Simulation summary

rhombohedral La2Pd6Al intermetallic [R-3m] by DFT-r2SCAN -> density of states within about 0.2 eV of the Fermi energy 0.320 states/eV per atom
monoclinic Sc6PTe3Se2 [C2/m], Mo-on-Sc substitution (site 2 of 2), on 1 of 18 sublattice sites by r2SCAN+SOC -> density of states within about 0.4 eV of the Fermi energy 0.480 states/eV per atom
CaPd2GeSi [I4mm], (100) surface, 6.3 Å film by DFT-r2SCAN -> mean distance to the closest neighbouring atom 2.529 Å, film thickness measured between the outermost atomic centers 4.579 Å, minimum interatomic distance 2.336 Å
rhombohedral cesium rubidium silver antimonide CsRb2Ag3Sb2 [R-3m] by PBEsol+D3 -> E_f -0.31 eV/atom
rhombohedral Au2AgZn4 intermetallic [R-3m] by MACE-MPA-0 (machine-learned potential) (remark: without LO-TO splitting) -> highest-frequency Γ mode without LO–TO splitting 169 cm^-1
orthorhombic calcium zinc antimonide CaZn2Sb2 (1 1 0) [Amm2], 12.2 Å thick layer by DFT-HSE06 (remark: doubtful: the cells may differ in a second way, such as a distortion that only some of them made, so their differences needn't come from the stated change) -> ionization energy 4.48 eV
orthorhombic WMo3S4Te4 [Pmm2], neutral Te-site vacancy (next to 2 Mo and 1 W), simulation box of 24 atoms by DFT-HSE06 -> calculated widest band gap in the vicinity of the Fermi level 0.519 eV, calculated HOMO-LUMO gap 0.519 eV
trigonal Ga8N3As4Sb [P3m1], Si-on-As substitution (site 2 of 4), 8.33% Si doping by DFT-r2SCAN -> density of states within about 0.4 eV of the Fermi energy 0.107 states/eV per atom
monoclinic tungsten molybdenum sulfide WMo4S10 [Cm], 2D sheet, thickness of 2 layers by BEEF-vdW (remark: doubtful) -> electron affinity χ 4.58 eV
Hf2Ti2Se5Te3 [Pm], sheet, 3 layers by HSE06+D3(BJ) -> workfunction 4.97 eV
hexagonal indium gallium sulfide InGaS3 [P61] by DFT (LDA) (remark: doubtful: it includes the strain energy of another functional's geometry) -> E_f -0.71 eV/atom
trigonal WCuAl intermetallic [P3112] by DFT-PBEsol -> lowest optical-branch frequency at the BZ center (negative for an imaginary mode) 40.75 cm^-1
V2WSi6 [C222], neutral W-on-V antisite, 36-atom cell by DFT-r2SCAN -> density of states within about 0.4 eV of the Fermi energy 0.359 states/eV per atom
rhombohedral magnesium nickel oxide MgNi4O8 [R-3m] by optPBE-vdW (remark: not the ground state) -> calculated HOMO-LUMO gap 0.000 eV
EuCoO3 [Pnma], (100) surface, 10.6 Å film by DFT-PBEsol (remark: doubtful) -> workfunction 5.09 eV
orthorhombic palladium telluride PdTe4 [Pmna], Se-on-Te substitution (4-fold site), on 1 of 32 sublattice sites by rMS-RPBEl -> density of states within about 0.4 eV of the Fermi energy 0.485 states/eV per atom